Computed values

1. tetragonal CsAgPo (space group P4/nmm): PET-MAD-S 1.6 (machine-learned potential) lowest zone-centre optic mode frequency (negative when imaginary) 19.41 cm⁻¹
2. MgPt2In (space group I4/mmm), -3% biaxial strain in the (001) plane: r2SCAN lowest zone-centre optic mode frequency (negative when imaginary) 87.35 cm⁻¹
3. monoclinic Ga₂S₂Se (space group Cc), biaxial ε∥ = -3%, (001) plane: PET-OMat-S (machine-learned potential) lowest zone-centre optic mode frequency (negative when imaginary) 60.79 cm⁻¹
4. full-Heusler Co₂FeAl, biaxial ε∥ = -3%, (001) plane: PBEsol lowest zone-centre optic mode frequency (negative when imaginary) 240.8 cm⁻¹
5. LiAgS (space group F-43m): PBEsol lowest zone-centre optic mode frequency (negative when imaginary) 151.8 cm⁻¹
6. rhombohedral RbBrCl₂ (space group R-3m): vdW-DF-cx lowest zone-centre optic mode frequency (negative when imaginary) 64.87 cm⁻¹
7. cubic NaSrAs (space group F-43m): LDA lowest zone-centre optic mode frequency (negative when imaginary) 155.4 cm⁻¹
8. spinel CdAl2O4 (space group Fd-3m), +3% shear strain between [110] and [001]: PBEsol lowest zone-centre optic mode frequency (negative when imaginary) 136.2 cm⁻¹, one-third of the trace of the high-frequency dielectric tensor 3.775, static refractive index n(0) averaged over directions 1.943
9. Sn6SiO8 (space group F-43m): r2SCAN lowest zone-centre optic mode frequency (negative when imaginary) -88.96 cm⁻¹
10. B2 IrAl, -1.5% uniaxial strain parallel to [001]: r2SCAN lowest zone-centre optic mode frequency (negative when imaginary) 297.1 cm⁻¹
11. monoclinic KBr₂ (space group C2/m), biaxial ε∥ = +3%, (100) plane: PBEsol lowest zone-centre optic mode frequency (negative when imaginary) 26.86 cm⁻¹
12. monoclinic BeMn₄Se₂Te₃ (space group Cm), same cell size and shape as BeCd₄Se₂Te₃: HSE06 lowest zone-centre optic mode frequency (negative when imaginary) 41.90 cm⁻¹